Computed values

[r2SCAN meta-GGA] 4H-silicon carbide, magnesium–magnesium defect pair (Mg_Si–Mg_Si), on the hexagonal site of Si and the quasi-cubic site of Si, net spin 3 μB at charge -1 and 2 μB at charge -2, in a metastable form at charge -2 (remark: the spin is unsure; the pair isn't bound at some charges; such barriers missed their lab check, and real ones can be far lower): Marcus capture barrier (hole capture at charge -2) = 0.43 eV
[r2SCAN+rVV10] antipolar orthorhombic (Pbca) Hf0.5Zr0.5O2 with Sr on 3.12% of the cation sites and compensating vacancies on 1.56% of the O sites, clamped to the polar phase's (111) plane at -2% biaxial strain, in its own lowest orientation, one quasi-random Zr16Hf15SrO63 cell: volume per cation site = 32.90 Å³, mean in-plane stress (positive if tensile) = -6.9 GPa
[r2SCAN meta-GGA] fluorinated monoclinic HfO2(001), with 7.6 bridging F per nm², then modified (added HF: 5.7 per nm²), recoil ejection of H2O from the surface, kick along the outward normal to the group H2O as a whole, which has 1 O-Hf bond to the surface and whose O lies 0.31 Å below the highest atom, 1.06 nm² cell at 0 K (remark: on a coarse k-mesh that may miss the band edges): calculated band gap of the slab (before the kick) = 4.67 eV
[DD-r2SCAN] silicon, indium–indium defect pair (In_Si–In_Si), in its lowest form at each charge: relaxation volume (charge -1, Fermi level at the valence band top) = 22.2 Å³, relaxation volume (charge -1, Fermi level at the conduction band bottom) = 25.0 Å³, slope of the formation energy with tensile biaxial strain in the (001) plane (charge -1, Fermi level at the valence band top) = -174 meV/%, slope of the formation energy with tensile strain under uniaxial stress along [110] (charge -1, Fermi level at the valence band top, minimum over orientations) = -114 meV/%, slope of the formation energy with tensile strain under uniaxial stress along [110] (charge -1, Fermi level at the valence band top, maximum over orientations) = -49 meV/%
[HSE06 ΔSCF on r2SCAN+rVV10 geometries] β-Si3N4(0001) with 6.0 F and 6.0 NH per nm², O atom (bonded to C and Al; accepting an H bond from N) of intact adsorbed AlMe2(OiPr), coverage 0.67 per nm² (remark: not checked against measurements; at best metastable, as a reacted form is lower): core-level O 1s binding-energy shift (relative to O bonded to C and Al in gaseous AlMe2(OiPr)) = -1.00 eV
[r2SCAN meta-GGA] non-crystalline In-Zn oxide of metal composition In:Zn = 1:3, Zn atom (neighbours O at 1.95, 1.99, 2.03 and 2.05 Å; nearest metal Zn at 2.94 Å; 2.12 Å from the defect) at an O vacancy (charge +2; the missing O was bonded to 1 In and 4 Zn; nearest metals Zn at 2.0 Å, Zn at 2.1 Å, Zn at 2.3 Å, In at 2.4 Å and Zn at 3.0 Å) (remark: such values missed their lab check; a learned potential made the glass; includes a lasting rearrangement of the glass): quadrupole coupling C_Q of ⁶⁷Zn = 23.3 MHz, field-gradient asymmetry η = 0.51
[HSE06 hybrid DFT] α-quartz germanium dioxide, yttrium–yttrium defect pair (Y_Ge–Y_Ge), charge -1, spin 1/2, about C1 symmetry, nucleus: O with 2 Ge at 1.77 to 1.93 Å and 1 Y at 2.37 Å, part of the defect, 2.42 Å from the atom with the most spin (remark: this charge is never the stable one): isotropic ¹⁷O hyperfine coupling a = -8.29 MHz, axial ¹⁷O hyperfine coupling b (A∥ = a + 2b) = -9.98 MHz, net spin on the atom (in its Voronoi cell) = 0.051 electrons, net s spin on the atom (in its PAW sphere) = 0.001 electrons, net p spin on the atom (in its PAW sphere) = 0.046 electrons
[HSE06 (partly with r2SCAN force constants) + T-matrix and Boltzmann transport] ZnTe [F-43m], P on Zn's site, charge +1, no free-carrier scattering, 1e20 defects/cm³ (remark: the same calculation in r2SCAN missed its lab check on dopants that give free carriers; the defect's scattering is probably a little low; from a small supercell, whose images affect the defect strongly): mean phonon-defect scattering rate from the force-constant change alone (0.5 THz) = 3.3 ns⁻¹, mean phonon-defect scattering rate from the force-constant change alone (1 THz) = 220 ns⁻¹, mean phonon-defect scattering rate from the force-constant change alone (1.5 THz) = 64 ns⁻¹, mean phonon-defect scattering rate from the force-constant change alone (2 THz) = 42 ns⁻¹
[ωB97X-D3(BJ)] gaseous BMe2(NC4H8)⁺, doublet, cation of: dimethyl(pyrrolidino)borane: B-C distance (center to ligand) = 1.554 Å, B-N distance = 1.506 Å, C-B-C angle = 127 degrees, C-B-N angle = 117 degrees
[rev-vdW-DF2] bare hexagonal La2O3(0001), ordered monolayer of the amine C10H6F17N (R-NH2 → RNH2*, R = 1H,1H,2H,2H-perfluorodecyl), 3.74 molecules per nm², 2 per cell: number of gauche bonds in the tails = 0 per cell, mean number of bonds to the surface = 1 per molecule, mean bond length from the molecule's N to the surface's La = 2.75 Å
[DFT-LDA] polar orthorhombic (Pca21) Hf0.5Zr0.5O2 with Ge on 3.12% of the cation sites and Ti on 3.12% of the cation sites, stress-free, one quasi-random Hf15Zr15GeTiO64 cell, uniform polarization reversal with oxygen crossing the cation planes, through Pbcm (remark: not checked against measurements): switching barrier = 140.3 meV per formula unit, energy of the reversed state relative to the start, with the dopants left in place = -0.5 meV per formula unit, spontaneous polarization (half the charge switched along c) = 70.9 μC/cm²
[HSE06 ΔSCF on r2SCAN+rVV10 geometries] hydroxylated wurtzite ZnO(0001), with 5.6 bridging OH per nm², C atom (in C6H15InN; bonded to 3 H and In) of the adsorbed product of the step O-H* + InMe2(dmp) → O-InMe(dmp)* + CH4 (dmp = 3-dimethylaminopropyl), coverage 0.92 per nm² (remark: not checked against measurements; the slab has an unscreened polarization field; the product may have lower forms): core-level C 1s binding-energy shift (relative to C bonded to 3 H and In in gaseous InMe2(dmp)) = -1.50 eV
[DFT-LDA] substoichiometric polar Pca2_1 Hf0.5Zr0.5O2 with uncompensated oxygen vacancies occupying 1.56% of the O sublattice, (001) film at +2% biaxial strain, one quasi-random Hf16Zr16O63 cell, lowest unconstrained path found for polarization reversal in 32 formula units (remark: not checked against measurements; the path passes a structure below both polar states; the saddle is unconfirmed; a path that begins at a vacancy wasn't tried): switching barrier = 26.8 meV per formula unit
[a mean-field microkinetic model on optB88-vdW//rev-vdW-DF2 (worse than guessing on published processes)] ABC-type thermal Ir ALD on Ir(111) (A = Ir(hfac)(CO)2, B = O2, C = CH3OH), doses: 10 Pa for 2 s then 100 Pa for 10 s then 100 Pa for 10 s, with 5 s purges, hfac: hexafluoroacetylacetonate (remark: this model missed its lab check; the model has no sink for the precursor's carbon, so any that stays limits growth; self-limited growth, with solid C favoured): net Ir growth per cycle (200 °C) = 0.57 atoms/nm²
[LAK on r2SCAN geometries] amorphous phase of In-Ga-Zn-O with 1:3:6 cation stoichiometry, O atom (bonded to 1 In, 1 Ga and 2 Zn; 3.89 Å from the defect) at an O vacancy with one H 3.6 Å away (charge -1; as H on metal; the missing O was bonded to 4 Zn; the metals nearest to the vacant site are Zn at 1.6 Å, In at 1.6 Å, Zn at 1.9 Å, Zn at 3.3 Å and Zn at 3.5 Å) (remark: such values missed their lab check; a learned potential made the glass; metals trap two of the electrons, and in HSE06 such forms are almost never as stable as charge +1): quadrupole coupling C_Q of ¹⁷O = -3.15 MHz
[r2SCAN ΔSCF on r2SCAN+rVV10 geometries] clean W(110), Si atom (bonded to C and 3 Cl) of intact adsorbed Si(nPr)Cl3, coverage 0.88 per nm² (remark: its lab check passed, but had no case like this; at best metastable, as a reacted form is lower): core-level Si 2p3/2 binding energy (from the Fermi level, calibrated to one measured line) = 102.82 eV
[ωB97M-V//ωB97X-D3(BJ)] complex between the products SiH3N(CH2)(CH3) and OH of the gas-phase SiH3N(CH3)2 + O abstraction reaction, triplet (remark: not checked against measurements): enthalpy at 298 K relative to the separated reactants = -66.4 kJ/mol
[PBEsol on rescaled r2SCAN geometries] platinum dialuminide [Fm-3m], freestanding (110) thin film (t = 0.42 nm), 2 atomic layers (remark: this method missed its lab check on elements' work functions): work function = 4.51 eV
[RPBE//rev-vdW-DF2] MoO2I2 + H → MoO2I + HI reaction with all species adsorbed on Mo(111) (remark: this method puts whole depositions too far uphill; a bond is so stretched that an adsorbate may be little more than its pieces; a pose with a barely broken bond is lower): reaction energy (each species adsorbed separately) = 2.22 eV
[r2SCAN-D4/SMD//B3LYP-D4] cleavage of the Si–O bond by aqueous H2PO4⁻ in the Si(OSiH3)(OH)2-OH cluster model of SiO2, 3 further explicit waters, etchant at 1 mol/L, associative path (remark: this method missed its lab check): Gibbs energy barrier at 25 °C (largest rise from the reactants or any minimum reached first) = 45.4 kJ/mol, log10 of the Eyring rate per bond in s⁻¹ (25 °C, 1 mol/L of etchant) = 4.8
[DFT (PBEsol)] wurtzite ZnO with silicon substituted on 4.17% of cation sites and a compensating cation-vacancy concentration of 4.17% of cation sites, stress-free, one quasi-random Zn44Si2O48 cell, lowest unconstrained path found for polarization reversal in 48 formula units (remark: not checked against measurements): switching barrier = 35.3 meV per formula unit
[DD-PBE0 on r2SCAN geometries] extra W atom in porous organosilicate dielectric (SiCOH) with 2 CH3 : 3 Si, charge 0, mean over cells (remark: not checked against measurements; the glass is a bond-switching model; a saddle is unconfirmed; a lower path may be missing; charge or spin leaves the guest in some cells; an electronic state is unsure): barrier to migrate 10 Å from its lowest site = 5.03 eV
[r2SCAN molecular dynamics] bare TiN(100), one impact of a neutral 5 eV F atom, incident along the normal, aimed at a point 0.1 Å from the highest Ti atom, on a line that passes 0.10 Å from Ti 0.2 Å below the top and 0.10 Å from N 2.2 Å below the top, slab at 0 K, depths below the host's highest atom, negative above it (remark: one trajectory, not a mean): depth of the projectile (at 1 fs) = -2.91 Å, depth of the projectile (at 7.9 fs) = -2.28 Å, depth of the projectile (at 14.3 fs) = -1.65 Å, depth of the projectile (at 20.6 fs) = -1.18 Å, depth of the projectile (at 25.7 fs) = -1.35 Å, depth of the projectile (at 35.4 fs) = -1.97 Å
[LAK on r2SCAN geometries] cubic SrTiO3:Sb (Pm-3m) with Sb_Ti on 3.7% of Ti sites, 6.2×10²⁰ cm⁻³, periodic array of neutral dopants, at the undoped r2SCAN lattice, no spin-orbit coupling (remark: not checked against measurements; forms that distort the whole host were lower): dopant scattering potential for electrons (rms matrix element times cell volume, between states 0.54 Å⁻¹ apart and 0.04 eV from the band edge) = 36 eV Å³
[r2SCAN+rVV10//rev-vdW-DF2] SiH3Cl* → SiH2Cl* + H* on Co/Si-terminated CoSi(100) with 0.6 iPr-dad per nm², 1.56 nm² cell, iPr-dad: 1,4-diisopropyl-1,4-diazabutadiene (remark: the same calculation in rev-vdW-DF2 missed its lab check on clean surfaces' barriers; the slab's lower magnetic state isn't used; the clean surface's value is doubtful; the clean surface's cell may differ in width): energy of the transition state less that on the clean surface, both relative to the gas = -0.19 eV
[HSE06 hybrid DFT] Si on Hf's site near the interface of HfO2 on Si(001), 3.5 Å into the amorphous HfO2 from interface 1, the upper (001) face of Si against HfO2, at a site bonded to 8 O, Fermi level at the VBM of Si, against Si and hcp Hf (remark: one site in one model; not converged with the cell's size; a hybrid's energy for a metal is a doubtful reference; not checked against measurements): formation energy (charge 0) = 2.73 eV
[r2SCAN meta-GGA] Mo3Al [Pm-3n], V migration by the vacancy mechanism, on Mo's site, paired with a vacancy of Mo (remark: not checked against measurements): solute-vacancy binding energy (positive if they attract) = -0.02 eV
[harmonic transition-state theory on optB88-vdW//rev-vdW-DF2] dissociation of Si3H8* into SiH3SiH2* and SiH3* on the Si-terminated TaSi2(10-12) slab precovered by CH3 at 7.9 per nm², 1.53 nm² cell (remark: the same calculation in rev-vdW-DF2 missed its lab check on clean surfaces' barriers; the layer has a lower arrangement that the search missed; the surface itself rearranges; counts from the reactant's rearranged layer; the top may be too high, as its layer is in a higher form than the reactant's; any barrier to entering the layer is left out; further bonds break past the saddle): log10 of the reaction probability per collision from the gas (300 °C, if the layer doesn't block it) = -13.0
[RPBE//rev-vdW-DF2] SiH3SiH2SiH2* on NbSi2(10-12) (Si-terminated) with 16.9 Nb per nm² pre-adsorbed, 1.53 nm² cell (remark: the same calculation in rev-vdW-DF2 missed its lab check on clean surfaces; the surface itself rearranges; the layer rearranges into a lower form than its reference; an adsorbed state may be short-lived; the layer is metastable): formation energy (against SiH4(g) and H2(g)) = -2.68 eV
[r2SCAN+rVV10] hydroxyl-covered monoclinic ZrO2(-111) with a bridging OH density of 4.5 × 10¹⁴ cm⁻², surface Zr atom (bonded to 6 O, and to Cl of the adsorbate; 1.5 Å below the adsorbate-free surface's top heavy atom) beside intact adsorbed AlMe2Cl, coverage 0.75 per nm² (remark: partly dissociated, with a bond stretched by over 18%; a bond of the surface opens): shortest bond length Zr-O = 2.06 Å, longest bond length Zr-O = 2.31 Å, bond length Zr-Cl (to the adsorbate) = 2.74 Å
[RPBE on r2SCAN geometries] titanium disilicide [Cmcm], solute W atoms, rich limits set by the pure elements or spontaneous vacancies, ignoring other compounds (remark: not checked against measurements): equilibrium activation energy of diffusion as an interstitial, from its most stable site (Ti-rich) = 5.09 eV, equilibrium activation energy of diffusion as an interstitial, from its most stable site (Si-rich) = 5.90 eV
[HSE06 hybrid DFT] As substituting for Ga near the pseudomorphic In0.5Ga0.5As/InP(001) interface, 8.1 Å into the In0.5Ga0.5As from interface 1, at a site bonded to 4 As (remark: one site in one model): net spin moment (charge state +1) = 1 μB, length of the As atom's shortest bond, to As (charge state +1) = 2.545 Å, intrinsic atomic orbital (IAO) charge of the As atom (charge state +1) = 0.25 e, largest Hirshfeld spin of one atom, on As (charge state +1) = 0.16 μB